Task: estimate the r2SCAN result for boron arsenide (F$\bar{4}$3m) (one-dimensional strain normal to (100), laterally clamped) (remark: not checked against measurements).
Answer: ideal strength with lateral strains fixed at zero (first peak in true stress) 51.6 GPa, critical engineering strain ε$_c$ at peak tensile stress 33 % and ideal strength σ$_{max}$ normalised to the longitudinal elastic modulus 0.179